DFT results

Calculations on YNi3B2 (space group P6/mmm) with r²SCAN yield a formation energy from the elements of -0.5 eV per atom.
With r²SCAN, we obtain for Pd8 Pt1 V2 (space group C2/m) an average net Bader charge per V atom of 1.23 e, an average net Bader charge per Pd atom of -0.27 e and an average net Bader charge per Pt atom of -0.29 e.